At the PBEsol level, monoclinic ZnV₂O₆ in C2 ((100) biaxial strain, ε = -0.75%) (remark: doubtful) shows a lattice constant a of 9.779 Å, a length of lattice vector c of 6.686 Å, a theoretical density of 3.771 g/cc, a longest O bond length in the first coordination shell of 1.985 Å and a strain along the (100) plane normal of -1.580 %.

According to PBEsol+DMFT, tetragonal Co₂CuSn in P4/mmm has a largest long-lived d-shell local moment in the paramagnetic state of 0.546 Bohr magnetons, a max. d-shell μ_inst of 1.453 Bohr magnetons and a quasiparticle mass enhancement of 1.980.

According to AM05, IrAl2 in P-62m has a calculated band-gap energy of 0.00 eV.

At the PBEsol level, triclinic Ca₂C₄N₄Se₃S in P1 shows a calculated band-gap energy of 2.88 eV.

At the PBEsol level, Sc2HfSe4 in Cmmm shows a K0 of 69 GPa.

According to PET-OMat-S+D3(BJ) (machine-learned potential), RbMg3ZnPAs2 in Pmm2 (remark: without LO-TO splitting) has a maximum zone-center phonon frequency (no LO-TO splitting) of 332 1/cm.

At the RPA@r2SCAN level, orthorhombic VCrB in Ima2 (remark: doubtful: the cell and its end members may not have kept one structure) shows a formation energy referenced to the I4/mcm phases of Cr₂B and V₂B of -15.20 meV atom⁻¹.

According to LDA, orthorhombic Sc₃GeSe₂ in Immm has a K0 of 93 GPa.